Computed values

[DFT (PBEsol)] Cs2K2Cd2Te3Se (C2) (remark: doubtful): mean high-frequency relative permittivity = 6.539, orientationally averaged refractive index in the long-wavelength limit = 2.557
[DFT (LDA)] hexagonal BaSnTe (P6̄m2, hexagonal) (remark: doubtful: it relaxed to a cell whose proportions differ from the given one's by over 8%): average DOS within approximately ±0.2 eV of the Fermi level = 0.512 states/eV per atom, avg. Fermi velocity vF = 6.471 10⁵ m/s
[PET-OMat-S (machine-learned potential)] Mg4SSeTe2 (Amm2): lowest optical phonon frequency at Γ (imaginary shown as negative) = 36.97 cm^-1
[r²SCAN+SOC] hexagonal Ba₂InAuAs₂ (P6̄m2, hexagonal): formation energy per atom = -0.9 eV atom⁻¹